Simulation summary

CaRuF₆ in C2/m was studied in hybrid DFT (HSE06), where its calculated bandgap equals 2.63 eV.

Sn₄OS₃ in Pmn2₁ was studied in hybrid DFT (HSE06), where its calculated bandgap equals 1.06 eV.

CdThMo3O12 in P63/m was studied in DFT (r2SCAN), where its calculated bandgap equals 4.13 eV.

Within hybrid DFT (HSE06), Cs₂ZnPb in Cmcm is found to have a calculated bandgap of 0.69 eV.